Simulation summary

## LaCa in R-3m
r2SCAN+D3(BJ) results
density of states within about 0.2 eV of the Fermi level: 1.731 states/eV per atom
mean Fermi velocity: 2.824 10⁵ m/s

## Mg2HgZnTe4 in Pmm2, #25
r2SCAN+rVV10 results
volume: 32.3 Å³ per atom